compound, system, method, remark, ΔE of reaction with adsorbates at infinite separation [eV]
surface step N2H4* + O* → NH2NH* + OH* on an Ru(0001) slab carrying 11.8 preadsorbed O atoms per nm², A = 1.02 nm², rev-vdW-DF2, not checked against measurements, -0.31